Crystal; System; Theory; Remark; Quadrupole coupling C_Q of ¹¹⁵In [MHz]; Field-gradient asymmetry η
a-InGaZnO₄; "In atom (bonded to 5 O; to 6 O without the defect; 2.73 Å from the defect) at interstitial H (charge +1; as a hydroxyl; nearest metals Ga at 2.5 Å, In at 2.6 Å, In at 2.7 Å, In at 2.9 Å and Ga at 2.9 Å)"; DFT (r2SCAN); "such values missed their lab check, which had only other elements; a learned potential made the glass; includes a lasting rearrangement of the glass"; 113; 0.33